| crystal | space group | system | theory | remark | result |
|---|---|---|---|---|---|
| CuAu-I ordered InGaAs2 | P-4m2 | Tc on Ga's site, net spin 1 μB at charge +1 and 0 μB at charge 0 | DD-r²SCAN | - | transition level above valence band (+1/0) 0.33 eV; transition level below conduction band (+1/0) 0.32 eV |
| P on Se's site in free-standing monolayer 1T-ZrSe2 | - | - | dielectric-dependent range-separated hybrid r²SCAN | depends on the cell's size; one charge is never the lowest in HSE06 (negative U); such values missed their lab check | transition level above valence band (+1/0) 0.47 eV; transition level below conduction band (+1/0) 1.35 eV; transition level relative to the vacuum level (+1/0) -6.02 eV |
| N on O's site in amorphous InGaZnO4 | - | at an O site originally bonded to Ga at 1.84 Å, Ga at 1.88 Å, Zn at 2.03 Å | r2SCAN | a learned potential made the glass; not checked against measurements, and a related check on crystals missed; one site in one model | transition level above valence band (+1/-1) 0.74 eV |
| 2H-molybdenum diselenide | - | Ge_{Mo} | r²SCAN+rVV10 with HSE06 band edges | - | transition level above valence band (0/-1) 0.50 eV; transition level below conduction band (0/-1) 0.89 eV; transition level above valence band (-1/-2) 0.92 eV; transition level below conduction band (-1/-2) 0.48 eV |
| an extra In atom in hydrogenated amorphous silicon carbonitride (SiCN:H) with 39% H | - | mean over cells' lowest sites | PBEsol on r²SCAN geometries | not checked against measurements; the glass is a bond-switching model | transition level above valence band (+1/0) 2.23 eV |
| 3C-SiC | F-43m | O on C's site next to interstitial H, in its lowest form at each charge | DD-r²SCAN | the pair may not be bound; not checked against measurements | transition level above valence band (+3/+1) 0.50 eV; pressure coefficient of the transition level's height above the valence band (+3/+1) 8 meV/GPa; pressure coefficient of the transition level's depth below the conduction band (+3/+1) -10 meV/GPa |
| interstitial oxygen in amorphous gallium zinc oxide (Ga:Zn = 1:5) | - | at a site where it rests at charge 0 as a peroxide ion, with O bonded to Zn at 1.97 Å, Zn at 2.26 Å, Zn at 2.31 Å, Zn at 2.35 Å, and O bonded to Zn at 2.01 Å, Zn at 2.16 Å | r2SCAN | a learned potential made the glass; not checked against measurements, and a related check on crystals missed; one site in one model | transition level above valence band (0/-2) 0.52 eV |
| Ag_Pt in free-standing monolayer 1T-PtSe2 | - | - | rev-vdW-DF2 | such values missed their lab check | transition level above valence band (+1/0) -0.01 eV; transition level below conduction band (+1/0) 1.31 eV; transition level relative to the vacuum level (+1/0) -5.87 eV; transition level above valence band (0/-1) 0.99 eV; transition level below conduction band (0/-1) 0.31 eV; transition level relative to the vacuum level (0/-1) -4.87 eV |